| formula | space group | theory | result |
|---|---|---|---|
| La2Ni3IrSi4 | P-4m2 | r2SCAN meta-GGA | lanthanum electric field gradient (V_zz) -2.57 ×10²¹ V/m²; lanthanum electric field gradient (EFG) asymmetry parameter 0.80; La quadrupolar coupling magnitude 12.8 MHz; highest La NQR frequency 2.56 MHz |
| Rb3Na2RhF9 | P-3m1, No. 164 | r2SCAN meta-GGA | sodium electric field gradient (V_zz) 0.27 ×10²¹ V/m²; sodium electric field gradient (EFG) asymmetry parameter 0.01; Na quadrupolar coupling magnitude 0.669 MHz; highest Na NQR frequency 0.334 MHz; rhodium electric field gradient (V_zz) -26.3 ×10²¹ V/m²; rhodium electric field gradient (EFG) asymmetry parameter 0.04 |
| Ac3SnN | Pm-3m, No. 221 | r2SCAN+rVV10 | actinium electric field gradient (V_zz) -59.0 ×10²¹ V/m²; actinium electric field gradient (EFG) asymmetry parameter 0.00; tin electric field gradient (V_zz) 0.00 ×10²¹ V/m²; nitrogen electric field gradient (V_zz) 0.00 ×10²¹ V/m² |
| Mg3Cu2Al | Fd-3m, No. 227 | r2SCAN meta-GGA | magnesium electric field gradient (V_zz) -1.08 ×10²¹ V/m²; magnesium electric field gradient (EFG) asymmetry parameter 0.45; Mg quadrupolar coupling magnitude 5.19 MHz; highest Mg NQR frequency 1.50 MHz; copper electric field gradient (V_zz) -0.98 ×10²¹ V/m²; copper electric field gradient (EFG) asymmetry parameter 0.00 |
| orthorhombic ZrRuP | - | r2SCAN meta-GGA | zirconium electric field gradient (V_zz) -4.69 ×10²¹ V/m²; zirconium electric field gradient (EFG) asymmetry parameter 0.15; Zr quadrupolar coupling magnitude 20.0 MHz; highest Zr NQR frequency 5.96 MHz; ruthenium electric field gradient (V_zz) 4.18 ×10²¹ V/m²; ruthenium electric field gradient (EFG) asymmetry parameter 0.17 |
| TiAgSn | P63/mmc | r2SCAN meta-GGA | titanium electric field gradient (V_zz) -5.39 ×10²¹ V/m²; titanium electric field gradient (EFG) asymmetry parameter 0.15; Ti quadrupolar coupling magnitude 32.2 MHz; highest Ti NQR frequency 6.88 MHz; silver electric field gradient (V_zz) 1.88 ×10²¹ V/m²; silver electric field gradient (EFG) asymmetry parameter 0.24 |
| ZrTi3In2N2 | P3m1, No. 156 | r2SCAN meta-GGA | zirconium electric field gradient (V_zz) 3.27 ×10²¹ V/m²; zirconium electric field gradient (EFG) asymmetry parameter 0.00; Zr quadrupolar coupling magnitude 13.9 MHz; highest Zr NQR frequency 4.18 MHz |
| GaAmTeO6 | P-31c | r2SCAN meta-GGA | gallium electric field gradient (V_zz) 1.75 ×10²¹ V/m²; gallium electric field gradient (EFG) asymmetry parameter 0.19; Ga quadrupolar coupling magnitude 7.25 MHz; highest Ga NQR frequency 3.65 MHz; tellurium electric field gradient (V_zz) 2.16 ×10²¹ V/m²; tellurium electric field gradient (EFG) asymmetry parameter 0.21 |
| double perovskite Cs2BiCuCl6 | - | r2SCAN+rVV10 | cesium electric field gradient (V_zz) 0.00 ×10²¹ V/m²; bismuth electric field gradient (V_zz) 0.00 ×10²¹ V/m²; copper electric field gradient (V_zz) 0.00 ×10²¹ V/m²; chlorine electric field gradient (V_zz) 12.8 ×10²¹ V/m²; chlorine electric field gradient (EFG) asymmetry parameter 0.00; Cl quadrupolar coupling magnitude 25.3 MHz |
| In2HfF6 | P-3m1 | r2SCAN+rVV10 | indium electric field gradient (V_zz) -9.23 ×10²¹ V/m²; indium electric field gradient (EFG) asymmetry parameter 0.00; In quadrupolar coupling magnitude 172 MHz; highest In NQR frequency 28.7 MHz; hafnium electric field gradient (V_zz) -3.04 ×10²¹ V/m²; hafnium electric field gradient (EFG) asymmetry parameter 0.00 |
| KZnSnTe3 | P21/m | r2SCAN+rVV10 | potassium electric field gradient (V_zz) -0.49 ×10²¹ V/m²; potassium electric field gradient (EFG) asymmetry parameter 0.95; K quadrupolar coupling magnitude 0.711 MHz; highest K NQR frequency 0.406 MHz; zinc electric field gradient (V_zz) -0.98 ×10²¹ V/m²; zinc electric field gradient (EFG) asymmetry parameter 0.59 |
| Mg4In5Bi2 | P-1, No. 2 | r2SCAN meta-GGA | bismuth electric field gradient (V_zz) 40.0 ×10²¹ V/m²; bismuth electric field gradient (EFG) asymmetry parameter 0.78; Bi quadrupolar coupling magnitude 408 MHz; highest Bi NQR frequency 64.5 MHz |